DFT results

Zr(NH2)2F2 in C2/m by r2SCAN + spin-orbit coupling => spin-orbit-induced spin splitting in the valence band 0.00 meV, valence-band linear Rashba/Dresselhaus spin-splitting coefficient 0.00 eV Å, magnitude of the conduction-band spin splitting 0.00 meV, conduction-band spin-splitting coefficient α 0.00 eV Å
MgSn5Te6 in C2/m by r2SCAN + spin-orbit coupling => spin-orbit-induced spin splitting in the valence band 0.00 meV, valence-band linear Rashba/Dresselhaus spin-splitting coefficient 0.00 eV Å, magnitude of the conduction-band spin splitting 0.00 meV, conduction-band spin-splitting coefficient α 0.00 eV Å
IrV3O9 in C2/c by r2SCAN + spin-orbit coupling => spin-orbit-induced spin splitting in the valence band 0.00 meV, valence-band linear Rashba/Dresselhaus spin-splitting coefficient 0.00 eV Å, magnitude of the conduction-band spin splitting 0.00 meV, conduction-band spin-splitting coefficient α 0.00 eV Å
C5H11Cl3GaN in P-1 by r2SCAN + spin-orbit coupling => spin-orbit-induced spin splitting in the valence band 0.00 meV, valence-band linear Rashba/Dresselhaus spin-splitting coefficient 0.00 eV Å, magnitude of the conduction-band spin splitting 0.00 meV, conduction-band spin-splitting coefficient α 0.00 eV Å
C12H12BIN2O3 in P-1 by r2SCAN + spin-orbit coupling => spin-orbit-induced spin splitting in the valence band 0.00 meV, valence-band linear Rashba/Dresselhaus spin-splitting coefficient 0.00 eV Å, magnitude of the conduction-band spin splitting 0.00 meV, conduction-band spin-splitting coefficient α 0.00 eV Å
NaHSe2 in P1 by r2SCAN + spin-orbit coupling => spin-orbit-induced spin splitting in the valence band 15 meV, magnitude of the conduction-band spin splitting 3 meV, conduction-band spin-splitting coefficient α 0.09 eV Å
silver hexafluorogermanate in P2_1/c by r2SCAN + spin-orbit coupling => spin-orbit-induced spin splitting in the valence band 0.00 meV, valence-band linear Rashba/Dresselhaus spin-splitting coefficient 0.00 eV Å, magnitude of the conduction-band spin splitting 0.00 meV, conduction-band spin-splitting coefficient α 0.00 eV Å
BaSrZrO4 in I4mm by r2SCAN + spin-orbit coupling => spin-orbit-induced spin splitting in the valence band 0.00 meV, valence-band linear Rashba/Dresselhaus spin-splitting coefficient 0.05 eV Å, magnitude of the conduction-band spin splitting 0.00 meV
K2PdC2 in P-3m1 by r2SCAN + spin-orbit coupling => spin-orbit-induced spin splitting in the valence band 0.00 meV, valence-band linear Rashba/Dresselhaus spin-splitting coefficient 0.00 eV Å, magnitude of the conduction-band spin splitting 0.00 meV, conduction-band spin-splitting coefficient α 0.00 eV Å
K2Tl3InCl6 in C2/m by r2SCAN + spin-orbit coupling => spin-orbit-induced spin splitting in the valence band 0.00 meV, valence-band linear Rashba/Dresselhaus spin-splitting coefficient 0.00 eV Å, magnitude of the conduction-band spin splitting 0.00 meV, conduction-band spin-splitting coefficient α 0.00 eV Å
C4H10ClNO in P-1 by r2SCAN + spin-orbit coupling => spin-orbit-induced spin splitting in the valence band 0.00 meV, valence-band linear Rashba/Dresselhaus spin-splitting coefficient 0.00 eV Å, magnitude of the conduction-band spin splitting 0.00 meV, conduction-band spin-splitting coefficient α 0.00 eV Å
C8H12ClN3O in P-1 by r2SCAN + spin-orbit coupling => spin-orbit-induced spin splitting in the valence band 0.00 meV, valence-band linear Rashba/Dresselhaus spin-splitting coefficient 0.00 eV Å, magnitude of the conduction-band spin splitting 0.00 meV, conduction-band spin-splitting coefficient α 0.00 eV Å